Simulation summary

Within rev-vdW-DF2, the reaction Ru(Me-amd)2(CO)2* → Ru(Me-amd)2(CO)* + CO* on Ru(0001) precovered with 5.0 CH3 per nm² (1.59 nm² cell, Me-amd: N,N'-dimethylacetamidinate) (remark: this method missed its lab check on clean surfaces' barriers) is found to have an energy barrier for the surface reaction from the adsorbed initial state of 0.62 eV. Within optB88-vdW//rev-vdW-DF2, the H-transfer step from adsorbed CHC(CF3)O to the Rh(100) surface, CHC(CF3)O* → CC(CF3)O* + H* (remark: the same calculation in rev-vdW-DF2 missed its lab check) is found to have an energy barrier for the surface reaction from the adsorbed initial state of 0.95 eV. Within r²SCAN+rVV10//rev-vdW-DF2, the dissociation of adsorbed AlH3(N(CH3)3) into adsorbed AlH3 and adsorbed N(CH3)3 on Mo(110) with 14.3 Al nm⁻² preadsorbed (1.12 nm² of surface per periodic cell) (remark: the same calculation in rev-vdW-DF2 missed its lab check on clean surfaces' barriers) is found to have an energy barrier for the surface reaction from the adsorbed initial state of 0.92 eV and an E_TS − E(gas-phase reactant) of -1.22 eV. Within RPBE//rev-vdW-DF2, the reaction Ru(cyclo[C(CH2CH2)CHCHCHCH])* → Ru* + cyclo[C(CH2CH2)CHCHCHCH]* on Al/Ru-terminated RuAl(110) (remark: the saddle has no imaginary mode on a rigid slab; a much lower path may exist; DFT didn't follow the whole path) is found to have an energy barrier for the surface reaction from the adsorbed initial state of 1.65 eV. the dissociation of adsorbed SiH3 into adsorbed SiH2 and adsorbed H on the Si-terminated (011) surface of IrSi (b < a < c setting) precovered with 15.3 Si per nm² (1.57 nm² of surface per periodic cell) was studied in RPBE//rev-vdW-DF2 (remark: the layer is metastable), where its energy barrier for the surface reaction from the adsorbed initial state equals 0.91 eV. Within r²SCAN+rVV10//rev-vdW-DF2, the reaction Ni(CH2CHCH2)(Cp)* → Ni(CH2CHCH2)* + (Cp)* on Al/Ni-terminated NiAl(110) precovered with 12.8 Al per nm² (0.94 nm² of surface per periodic cell) (remark: the same calculation in rev-vdW-DF2 missed its lab check on clean surfaces' barriers; the surface itself rearranges; the barrier may be far too high, as the path may not begin at the reactant's lowest pose; the saddle has no imaginary mode on a rigid slab; DFT didn't follow the whole path) is found to have an energy barrier for the surface reaction from the adsorbed initial state of 1.15 eV and a reverse barrier referenced to the products adsorbed separately of 2.27 eV. the reaction Al(MeCp)(CH3)* → Al(MeCp)* + CH3* on Al-terminated D023-ZrAl3(110) was studied in RPBE//rev-vdW-DF2, where its energy barrier for the surface reaction from the adsorbed initial state equals 0.14 eV. the reaction CH3CHCH3* → CH3CCH3* + H* on Ni/Si-terminated NiSi(010) (axes b < a < c) was studied in RPBE//rev-vdW-DF2, where its energy barrier for the surface reaction from the adsorbed initial state equals 1.27 eV. bond scission in SiH2I2* yielding SiHI2* + H* on Si-terminated TaSi2(10-12) after adsorption of an additional 11.8 Si atoms nm⁻² (1.53 nm² of surface per periodic cell) was studied in optB88-vdW//rev-vdW-DF2 (remark: the same calculation in rev-vdW-DF2 missed its lab check on clean surfaces' barriers), where its energy barrier for the surface reaction from the adsorbed initial state equals 0.52 eV, its reverse barrier referenced to the products adsorbed separately equals 1.62 eV and its E_TS − E(gas-phase reactant) equals -0.30 eV. Hf(NH2)F4(a) → Hf(NH2)F3(a) + F(a) on HfN(100)-Hf/N was studied in rev-vdW-DF2 (remark: this method missed its lab check), where its energy barrier for the surface reaction from the adsorbed initial state equals 1.36 eV. the reaction Ir(EtCp)(chd)* → Ir(EtCp)* + chd* on Ir(111) precovered with 3.7 NH per nm² (1.61 nm² cell, chd: 1,3-cyclohexadiene) was studied in optB88-vdW//rev-vdW-DF2 (remark: the same calculation in rev-vdW-DF2 missed its lab check on clean surfaces' barriers; the layer has a lower arrangement that the search missed; the search may have missed a lower arrangement of the layer; DFT didn't follow the whole path), where its energy barrier for the surface reaction from the adsorbed initial state equals 1.50 eV and its E_TS − E(gas-phase reactant) equals 0.35 eV. the reaction Ti(CH3)2Cp2* → Ti(CH3)2(Cp)* + (Cp)* on Si-terminated C54-TiSi2(111) precovered with 5.5 I per nm² (1.82 nm² of surface per periodic cell) was studied in r²SCAN+rVV10//rev-vdW-DF2 (remark: the same calculation in rev-vdW-DF2 missed its lab check on clean surfaces' barriers; the surface itself rearranges; DFT didn't follow the whole path), where its energy barrier for the surface reaction from the adsorbed initial state equals 1.38 eV. the reaction SiF2N(CH3)2* → SiFN(CH3)2* + F* on Co/Si-terminated CoSi2(110) was studied in RPBE//rev-vdW-DF2 (remark: the top lies below the separated reactants or products), where its energy barrier for the surface reaction from the adsorbed initial state equals 0.35 eV. the surface reaction Al(C2H5)I2* → Al(C2H5)I* + I* over θ-CuAl2(101) (Al/Cu termination) was studied in r²SCAN+rVV10//rev-vdW-DF2 (remark: the same calculation in rev-vdW-DF2 missed its lab check; the top lies below the separated reactants or products), where its energy barrier for the surface reaction from the adsorbed initial state equals -0.01 eV and its E_TS − E(gas-phase reactant) equals -2.10 eV. Within optB88-vdW//rev-vdW-DF2, the reaction SiH3N(CH3)2* → N(CH3)2* + SiH3* on Si-terminated PtSi(011) (axes b < a < c) precovered with 15.8 Si per nm² (1.58 nm² cell) (remark: the same calculation in rev-vdW-DF2 missed its lab check on clean surfaces' barriers; the surface itself rearranges; the search may have missed a lower arrangement of the layer; DFT didn't follow the whole path) is found to have an energy barrier for the surface reaction from the adsorbed initial state of 0.29 eV, an E_TS − E(gas-phase reactant) of -0.91 eV and a transition-state destabilization relative to the clean surface, both energies referenced to the gas (positive = less stable) of 0.00 eV. the reaction NiCp(NO)* → Ni(cyclo[CCHCHCHCH])(NO)* + H* on Si-terminated NiSi2(111) precovered with 7.8 Cl per nm² (1.15 nm² of surface per periodic cell) was studied in RPBE//rev-vdW-DF2 (remark: an adsorbed state may be short-lived; the surface itself rearranges; the layer rearranges into a higher form than its reference, and a lower one may exist; the reactant is unbound in this method, so this means little), where its energy barrier for the surface reaction from the adsorbed initial state equals 3.72 eV.